DFT results

NH2/NH-terminated β-Si3N4(0001) with 6.0 NH2 nm⁻² and 6.0 NH nm⁻², adsorbed product of the step N-InMe2* + NH3 → N-InMe(NH2)* + CH4 (earlier: InMe3 binds at N-H and loses Me as CH4), 0.67 nm⁻² coverage; r2SCAN on r2SCAN+rVV10 geometries (remark: the product may have lower forms); shift of the vacuum level by the adsorbate (relative to the adsorbate-free surface) 0.23 eV
amorphous HfO2 surface at a coverage of 6.7 OH per nm², intact adsorbed TiCl4, 0.84 nm⁻² coverage; r2SCAN on r2SCAN+rVV10 geometries (remark: one small patch, and a learned potential made the glass; a bond of the surface opens); shift of the vacuum level by the adsorbate (relative to the adsorbate-free surface) 1.46 eV
clean Si(100)-p(2×2) surface with asymmetric dimers, reacted H2Se (split into HSe (on Si) and H (on Si)), 0.85 nm⁻² coverage; r2SCAN on r2SCAN+rVV10 geometries (remark: other products may be lower); shift of the vacuum level by the adsorbate (relative to the adsorbate-free surface) 0.04 eV
amorphous SiO2 surface at a coverage of 4.1 OH per nm², adsorbed product of the step O-H* + O-SiCl3* → (O)2SiCl2* + HCl (earlier: SiCl4 binds at O-H and loses Cl as HCl), 0.69 nm⁻² coverage; r2SCAN on r2SCAN+rVV10 geometries (remark: one small patch, and a learned potential made the glass; the surface is metastable, as it has a lower form; the product may have lower forms); shift of the vacuum level by the adsorbate (relative to the adsorbate-free surface) 0.18 eV
bare a-InGaZnO4, reacted ZrCp(NMe2)3 (split into C9H17N2Zr (on O and Zn) and C2H6N (on Ga)), 0.86 nm⁻² coverage; r2SCAN on r2SCAN+rVV10 geometries (remark: one small patch, and a learned potential made the glass; other products may be lower); shift of the vacuum level by the adsorbate (relative to the adsorbate-free surface) -1.79 eV
bare α-Al2O3 (0001) substrate, reacted SiMeCl3 (split into CH3Cl2Si (on Al and O) and Cl (on Al)), 0.73 nm⁻² coverage; r2SCAN on r2SCAN+rVV10 geometries (remark: other products may be lower); shift of the vacuum level by the adsorbate (relative to the adsorbate-free surface) 0.64 eV
Si0.5Ge0.5(100) passivated with OH on the Si end and H on the Ge end of every dimer, switching sides from one dimer to the next in the row, reacted CO2 (inserted into a surface Ge-Si bond), 0.82 nm⁻² coverage; r2SCAN on r2SCAN+rVV10 geometries (remark: one random arrangement of the alloy; other products may be lower); shift of the vacuum level by the adsorbate (relative to the adsorbate-free surface) 0.35 eV
bare MgO(100) surface, intact adsorbed HfCl4, 0.71 nm⁻² coverage; r2SCAN on r2SCAN+rVV10 geometries (remark: a bond of the surface opens); shift of the vacuum level by the adsorbate (relative to the adsorbate-free surface) 0.91 eV
AlN(0001), with NH2 on three in four of the top Al atoms and NH3 on the rest, reacted Si2Cl6 (split into Cl5H2NSi2 (with NH2 from the slab, with no bond to the surface) and Cl (on Al)), coverage 1.00 per nm²; r2SCAN on r2SCAN+rVV10 geometries (remark: the slab has an unscreened polarization field; other products may be lower); shift of the vacuum level by the adsorbate (relative to the adsorbate-free surface) 1.02 eV
hydroxylated β-Ga2O3(010), with 5.8 terminal OH and 5.8 bridging OH per nm², adsorbed product of the step O-H* + Hf(NMe2)4 → O-Hf(NMe2)3* + HNMe2, coverage 0.73 per nm²; r2SCAN on r2SCAN+rVV10 geometries (remark: the product may have lower forms); shift of the vacuum level by the adsorbate (relative to the adsorbate-free surface) -0.01 eV
bare GaN(10-10), reacted HBr (split into Br (on Ga) and H (on N)), coverage 1.01 per nm²; r2SCAN on r2SCAN+rVV10 geometries (remark: other products may be lower); shift of the vacuum level by the adsorbate (relative to the adsorbate-free surface) 0.45 eV
bare m-ZrO2(-111) surface, intact adsorbed aniline, 0.75 nm⁻² coverage; r2SCAN on r2SCAN+rVV10 geometries; shift of the vacuum level by the adsorbate (relative to the adsorbate-free surface) -0.64 eV